Q: What does HSE06 hybrid DFT give for the Ti 2p3/2 core level of Ba3SrTi4O12 (I4mm)?
A: The VBM-referenced binding energy (BE) is 455.54 eV.

Task: estimate the HSE06 hybrid DFT result for the Cu 2p3/2 core level of sulvanite-type Cu3TaS4 (P-43m).
Answer: VBM-referenced binding energy (BE) 929.70 eV

Q: What does r2SCAN meta-GGA give for the S 2p core level of PbS (Cmcm) (reference: 2H-TaS2, in space group 194)?
A: The VBM-referenced binding energy (BE) is 160.27 eV, the core-level shift (CLS) is -0.54 eV, the initial-state shift is -0.56 eV and the screening contribution to the core-level shift is 0.03 eV.

Task: estimate the r2SCAN meta-GGA result for the Mg 2p core level of clinopyroxene MgGeO3 (C2/c) (reference: magnesium, in space group 194).
Answer: VBM-referenced binding energy (BE) 48.13 eV, core-level shift (CLS) -1.37 eV, initial-state shift -3.81 eV and screening contribution to the core-level shift 2.44 eV

Q: What does r2SCAN meta-GGA give for the O 1s core level of Ca4PdO6 (R-3c) (reference: IrO2, in space group 136)?
A: The VBM-referenced binding energy (BE) is 528.02 eV, the core-level shift (CLS) is -1.98 eV, the initial-state shift is -3.13 eV and the screening contribution to the core-level shift is 1.15 eV.

Task: estimate the HSE06 hybrid DFT result for the Sb 3d5/2 core level of ordered GaSb0.75As0.25 (P-43m).
Answer: VBM-referenced binding energy (BE) 524.92 eV

Task: estimate the r2SCAN meta-GGA result for the Ga 2p core level of ordered Ga0.5Al0.5P (R3m) (reference: gallium, in space group 64).
Answer: VBM-referenced binding energy (BE) 1116.30 eV, core-level shift (CLS) -0.10 eV, initial-state shift -0.81 eV and screening contribution to the core-level shift 0.71 eV

Q: What does r2SCAN meta-GGA give for the Sb 3d core level of AgSbO3 (Fd-3m) (reference: antimony, in space group 166)?
A: The VBM-referenced binding energy (BE) is 528.88 eV, the core-level shift (CLS) is 0.68 eV, the initial-state shift is -1.00 eV and the screening contribution to the core-level shift is 1.68 eV.

Q: What does HSE06 hybrid DFT give for the O 1s core level of Mo2O3 (R-3c)?
A: The VBM-referenced binding energy (BE) is 529.33 eV.

Task: estimate the r2SCAN meta-GGA result for the O 1s core level of Lu2Sn2O7 (Fd-3m) (reference: IrO2, in space group 136).
Answer: VBM-referenced binding energy (BE) 528.19 eV, core-level shift (CLS) -1.81 eV, initial-state shift -3.48 eV and screening contribution to the core-level shift 1.66 eV

Q: What does HSE06 hybrid DFT give for the O 1s core level of orthorhombic GdVO3?
A: The VBM-referenced binding energy (BE) is 528.28 eV.

Q: What does HSE06 hybrid DFT give for the O 1s core level of alpha-PbO2-type SnO2?
A: The VBM-referenced binding energy (BE) is 526.55 eV.